Computed values

We ran the study of doping limits (r2SCAN, against HSE06's band edges) on orthorhombic bismuth niobate (space group #52) and found that its n-type Fermi-level limit below EC is 0.79 eV and its p-type doping limit above the VBM is 1.38 eV. We ran DFT-HSE06 on tetragonal ZnBeSi2As4 (space group #121) and found that its atomic volume is 20 Å3/atom. We ran DFT-r2SCAN on orthorhombic Al4NiCa (space group #51) and found that its theoretical density is 3.28 g/cm³, its cohesive energy (E_coh) is 3.97 eV per atom and its total density of states (TDOS) at EF is 0.215 per eV per atom. When monoclinic Zn2MgSe3 (space group #9) is calculated with DFT-r2SCAN, the atomic volume is 24 Å3/atom.